Calculated properties

Crystal, Space group, System, Method, Remark, Result
ordered PbGeS0.5Te1.5, R3m, -, r2SCAN, -, volume 29.7 Å³ per atom
Mn3HgTe4, R3m, -, r2SCAN, not the ground state, electron effective mass 0.06 m_0
MgRh2Si, Fm-3m, -, r2SCAN, -, N(E) within ~0.2 eV of E_F 0.303 states/eV per atom; average Fermi velocity 4.850 10⁵ m/s; direction-averaged ω_p 4.662 eV; direction-averaged resistivity scaling figure of merit (ρ_0λ) 17.78 10⁻¹⁶ Ω m²
Pt5Ni, Amm2, -, HSE06, -, N(E) within ~0.4 eV of E_F 0.645 states/eV per atom; degree of spin polarisation around E_F -40.49 %; maximum spin magnetic moment on a single atom 1.473 μB
MgPt2Al, I4/mmm, -, TPSS, -, volume 14.9 Å³ per atom
Li3Cl2At, Imm2, "+2.4% biaxial strain in the (001) plane, other dimensions held", HSE06, -, theoretical E_gap 4.17 eV
GeSe2, P6_3mc, -, r2SCAN+rVV10, without LO-TO splitting, highest optical phonon frequency at Γ 301 cm^-1
Li2NaInCl6, R3, -, r2SCAN, -, enthalpy of formation -1.80 eV per atom
Ga3BP4, P-4m2, -, PET-OMAD-S (machine-learned potential), -, volume 17.7 Å³ per atom
Ca3Si5, P-62m, -, HSE06, -, bulk modulus B 53 GPa
ordered SiSe0.5S1.5, C2, -, r2SCAN, -, volume 23.3 Å³ per atom
ordered Ti2Ge0.5Si0.5C, P-6m2, -, r2SCAN, -, "crystal density 5.021 g/cc; ⟨d_NN⟩ 2.264 Å; unit-cell edge length a 3.066 Å; c 12.85 Å; ⟨d_NN⟩ (Ge site, 12-fold coordination) 2.899 Å"
Nb3Ru, Fm-3m, -, HSE06, -, N(E) within ~0.2 eV of E_F 0.448 states/eV per atom; average Fermi velocity 6.632 10⁵ m/s
In2SnTe, I-42d, -, r2SCAN, -, enthalpy of formation -0.24 eV per atom
ordered PbGe0.5Sn0.5, R-3m, -, PBEsol, without LO-TO splitting, highest optical phonon frequency at Γ 225 cm^-1
KSnO3, P4mm, -, HSE06, -, theoretical E_gap 0.00 eV